PET-OMAD-S (machine-learned potential) gives HgNa2SiSSe3 (Cm) a VRH shear modulus G of 9.74 GPa, an isotropic Young's modulus in the Voigt–Reuss–Hill (VRH) scheme of 26.22 GPa, a ν (Hill average) of 0.345, a longitudinal wave velocity of the polycrystalline aggregate of 3.003 km/s, a polycrystalline transverse sound velocity of 1.459 km/s and a Debye temperature ΘD from the average sound velocity of 167.7 K. DFT (r2SCAN) gives GaZnAsS (R3m) (at the lattice parameters of CdGaAsS) a mean NN distance of 2.473 Å and a mean distance d_avg of the 4 nearest atoms from the Zn site of 2.511 Å. DFT (PBEsol) gives Ag2SrSeTe (P3m1) a V/N of 25.9 Å^3/atom. WC gives CuCNSe (R3m) a theoretical band gap of 2.01 eV. DFT (PBEsol) predicts that ordered MgSn0.5Si0.5N2 (I-42m) (uniaxial strain ∥ [100]: -3%) has a V/N of 12.0 Å^3/atom. DFT (PBEsol) gives Si2Se3S (C2) a bulk elastic modulus of 24 GPa. PET-MAD-S 1.6 (machine-learned potential) gives Zr2As (P-62m) a VRH shear modulus G of 57.14 GPa, an isotropic Young's modulus in the Voigt–Reuss–Hill (VRH) scheme of 147.9 GPa, an elastic tensor component C11 of 196.7 GPa, an elastic tensor component C12 of 81.62 GPa, an elastic tensor component C13 of 89.55 GPa and an elastic tensor component C33 of 166.3 GPa. DFT (r2SCAN) gives ordered BaHf0.75Ti0.25O3 (Amm2) a ΔEf of -3.59 eV atom⁻¹. vdW-DF-cx gives Zn3Pd3Mg5Y (Imm2) a N(E) within ~0.4 eV of EF of 0.392 states/eV per atom. DFT (PBEsol) gives Ag2SbAlSe4 (I-4) (remark: without LO-TO splitting) a highest-frequency Γ mode without LO–TO splitting of 326 cm^-1. DFT-LDA gives LaSr2NaSe4 (P2/m) a theoretical band gap of 1.31 eV. optB88-vdW gives CdSbBr (P21/m) a ΔEf of -0.59 eV atom⁻¹.